First-principles data

1. quartz (silicon(IV) oxide) in P3_221: rigid-ion Morse (force field) structural energy difference relative to the C2 form -206.4 meV atom⁻¹